{"compound": "alpha-aluminium oxide", "space_group": "R-3c, no. 167", "system": "La_Al–V_O complex, ground-state structure at each charge state q", "method": "HSE06", "remark": "not checked against measurements", "lowest eigenvalue of the elastic dipole tensor in charge state +2, with the Fermi level at the VBM (positive for lattice expansion) [eV]": 13.3, "intermediate principal double-force moment of the defect (elastic dipole, positive = expansive), charge +2, Fermi level at the top of the valence band [eV]": 18.3, "maximum eigenvalue of the elastic dipole tensor Pij for q = +2 and EF = E_VBM (positive = expansive) [eV]": 41.9}